Calculated properties

optB88-vdW//rev-vdW-DF2 run on N(CH3)2-precovered (2.7 nm⁻²), Si-terminated CoSi2(111) with adsorbed Co(CO)4, slab cell with a surface area of 1.12 nm² (remark: the same calculation in rev-vdW-DF2 missed its lab check on clean surfaces) finished: adsorbate binding energy (negative = attractive) = -2.04 eV, change in adsorption energy relative to the clean surface (positive = weaker binding) = -0.23 eV